{"compound": "ordered Ta0.1Nb0.9", "space_group": "No. 123", "system": "(101) slab, thickness t = 6.4 Å", "method": "hybrid DFT (HSE06)", "calculated band gap [eV]": 0.00}
{"compound": "Mo2Zn", "system": "(10-10) surface slab, approx. thickness: 12 Å, orientation: {211} (parent cubic basis)", "method": "hybrid DFT (HSE06)", "calculated band gap [eV]": 0.00}
{"compound": "LaIrSn", "space_group": "P-62m", "system": "(10-10) surface, 19.3 Å film", "method": "SG4", "calculated band gap [eV]": 0.00}
{"compound": "Fe3PtNi2", "system": "(110) surface slab, ~7 Å thick, indexed on the ordered crystal's axes", "method": "hybrid DFT (HSE06)", "calculated band gap [eV]": 0.00}
{"compound": "TlAsTe2", "space_group": "No. 160", "system": "(11-20) slab, thickness t = 8.3 Å", "experiment": "bulk TlAsTe2 (amorphous): optical gap 0.62 eV (300 K)", "method": "DFT (r2SCAN)", "calculated band gap [eV]": 1.02}
{"compound": "TaNbSnTe6", "space_group": "No. 8", "method": "optB86b-vdW", "calculated band gap [eV]": 0.00}
{"compound": "ScCuOS", "space_group": "P4/nmm", "system": "(101) surface, 6.6 Å film", "method": "hybrid DFT (HSE06)", "remark": "doubtful: the cells may differ in a second way, such as a distortion that only some of them made, so their differences needn't come from the stated change", "calculated band gap [eV]": 2.14}
{"compound": "Nb3WCN3", "space_group": "No. 156", "method": "HSE12s", "calculated band gap [eV]": 0.00}
{"compound": "HfTaC2", "space_group": "No. 129", "system": "(101) slab, thickness t = 9.0 Å", "method": "r²SCAN+SOC", "calculated band gap [eV]": 0.00}
{"compound": "SrV2O6", "space_group": "No. 12", "system": "(110) slab, thickness t = 6.7 Å", "method": "DFT-PBEsol", "calculated band gap [eV]": 2.65}
{"compound": "MnRh6Al5", "space_group": "No. 65", "method": "HSE12s", "calculated band gap [eV]": 0.00}
{"compound": "ordered Sn0.5Ge0.5", "space_group": "No. 194", "system": "(0001) slab, H-passivated thin film, t = 14.1 Å", "method": "optB88-vdW", "calculated band gap [eV]": 0.00}
{"compound": "BaLaAgS3", "space_group": "No. 11", "system": "(010) slab, thickness t = 8.5 Å", "method": "DFT (LDA)", "calculated band gap [eV]": 1.71}
{"compound": "Zr3O", "system": "(10-10) surface slab, thickness of about 8 Å, with substitution of the outermost O by S", "method": "vdW-DF3-opt1", "calculated band gap [eV]": 0.00}
{"compound": "Mg6SSe5", "space_group": "No. 12", "system": "(010) slab, thickness t = 11.5 Å", "method": "hybrid DFT (HSE06)", "calculated band gap [eV]": 2.15}
{"compound": "CdSn3Te4", "space_group": "P4/mmm", "experiment": "CdSn3Te4 (rock salt, Fm-3m): optical gap 0.8 eV (film, direct, optical transmittance)", "method": "hybrid DFT (HSE06)", "calculated band gap [eV]": 0.00}
{"compound": "Sn3AsTe2", "system": "(110) surface slab, approximately 12 Å thick, indexed in the ordered unit cell, with Hf on the outermost Sn sites", "method": "HSE12s", "calculated band gap [eV]": 0.16}
{"compound": "Cs4RuO4", "space_group": "No. 87", "method": "HISS", "remark": "not the ground state", "calculated band gap [eV]": 2.77}
{"compound": "Cs2NaTiCl6", "system": "(110) surface slab, thickness of about 11 Å, with substitution of the outermost Cl by F", "method": "hybrid DFT (HSE06)", "calculated band gap [eV]": 1.63}
{"compound": "B3PAsSb", "space_group": "No. 8", "system": "(010) slab, thickness t = 8.5 Å", "method": "PBEsol+D3(BJ)", "calculated band gap [eV]": 0.53}
{"compound": "PbCdSnS3", "space_group": "No. 156", "system": "(11-20) slab, thickness t = 4.0 Å", "method": "hybrid DFT (HSE06)", "calculated band gap [eV]": 2.64}
{"compound": "Hf3In4", "space_group": "No. 127", "system": "(100) slab, thickness t = 15.2 Å", "method": "HSE12", "calculated band gap [eV]": 0.00}
{"compound": "MgNi2P2", "space_group": "I4/mmm", "method": "hybrid DFT (HSE06)", "calculated band gap [eV]": 0.00}
{"compound": "TaWB", "space_group": "No. 127", "method": "DFT (r2SCAN)", "calculated band gap [eV]": 0.00}